First-principles data

formula; symmetry; system; method; result
BaNi2Al9; P6/mmm; r2SCAN structure; LAK; "product of bulk resistivity and electron mean free path for current along a, with constant mean free path 20.6 ×10⁻¹⁶ Ω m²; product of bulk resistivity and electron mean free path for current along c, with constant mean free path 16.4 ×10⁻¹⁶ Ω m²; ratio λ/⟨σ⟩ of mean free path to direction-averaged conductivity (constant λ) 19.0 ×10⁻¹⁶ Ω m²"
SrZn₅; P6/mmm; crystal structure from r2SCAN; r2SCAN; "product of bulk resistivity and electron mean free path for current along a, with constant mean free path 13.3 ×10⁻¹⁶ Ω m²; product of bulk resistivity and electron mean free path for current along c, with constant mean free path 10.9 ×10⁻¹⁶ Ω m²; ratio λ/⟨σ⟩ of mean free path to direction-averaged conductivity (constant λ) 12.4 ×10⁻¹⁶ Ω m²"
As₁₂LaOs₄; Im3̄; crystal structure from r2SCAN; HSE06; product of bulk resistivity and electron mean free path, ρ₀λ, for constant mean free path 33.4 ×10⁻¹⁶ Ω m²
CPbSc₃; Pm3̄m; crystal structure from r2SCAN; r²SCAN + SOC; product of bulk resistivity and electron mean free path, ρ₀λ, for constant mean free path 20.2 ×10⁻¹⁶ Ω m²